DFT results

Formula & Symmetry & Case & Method & Remark & Result \\
\hline
paratellurite (tellurium dioxide) & - & N at the O position & r2SCAN with HSE06 band edges & an unsure finite-size correction; the host's gap may be too narrow; this method missed its lab check & (5+/2+) charge transition level above the VBM 1.27 eV; (5+/2+) charge transition level below the CBM 2.89 eV \\
ordered PbZr$_{0.5}$Ti$_{0.5}$O$_3$ & R3m & As at the Ti position & HSE06 & the host's gap is unsure; this method missed its lab check & (1+/1-) charge transition level above the VBM 2.47 eV; (1+/1-) charge transition level below the CBM 1.46 eV \\
tetragonal magnesium fluoride & - & B interstitial defect & r2SCAN with HSE06 band edges & a lower state may be missing; the host's gap may be too narrow & (1+/0) charge transition level above the VBM 7.27 eV; (1+/0) charge transition level below the CBM 2.20 eV; (0/1-) charge transition level above the VBM 7.72 eV; (0/1-) charge transition level below the CBM 1.74 eV \\
Zn_Sn point defect in suspended monolayer 1T-SnS$_2$ & - & - & r2SCAN+rVV10 & the same atoms are lower as another defect; one charge is never the lowest in HSE06 (negative U); such values missed their lab check & (1+/0) charge transition level above the VBM -0.01 eV; (1+/0) charge transition level below the CBM 1.97 eV; defect level ε(+1/0) with respect to the vacuum level -7.13 eV \\
bixbyite In2O3 & Ia-3 & Be on In's site, on the In site with 6 O neighbours at a mean 2.19 Å, net spin 1 μB at charge 0 and 0 μB at charge -1 & HSE06 & the same atoms are lower as another defect & (0/1-) charge transition level above the VBM 1.14 eV; (0/1-) charge transition level below the CBM 1.46 eV \\
an adatom of Ti on free-standing monolayer 1T-HfS2 & - & - & dielectric-dependent range-separated hybrid r2SCAN & such values missed their lab check & (2+/1+) charge transition level above the VBM 1.42 eV; (2+/1+) charge transition level below the CBM 1.63 eV; defect level ε(+2/+1) with respect to the vacuum level -6.07 eV; (1+/0) charge transition level above the VBM 2.19 eV; (1+/0) charge transition level below the CBM 0.86 eV; defect level ε(+1/0) with respect to the vacuum level -5.30 eV \\
substrate-free 1L 1T-PtSe$_2$ containing an intralayer Co interstitial & - & - & rev-vdW-DF2 & the same atoms are lower as another defect; such values missed their lab check & (1+/0) charge transition level above the VBM 0.02 eV; (1+/0) charge transition level below the CBM 1.29 eV; defect level ε(+1/0) with respect to the vacuum level -5.84 eV \\
Ge (germanium) & - & Ru interstitial defect & r2SCAN with HSE06 band edges & an unsure finite-size correction; a lower state may be missing; spin-orbit coupling matters here, and is left out; less sure for a partly filled d or f shell; this method missed its lab check & (0/1-) charge transition level above the VBM 0.38 eV; (0/1-) charge transition level below the CBM 0.38 eV \\